Simulation summary

| Formula | Symmetry | Method | Incompressibility [GPa] |
|---|---|---|---|
| calcium iridium platinum silicide CaIrPtSi2 | I-4m2, no. 119 | r2SCAN meta-GGA | 150 |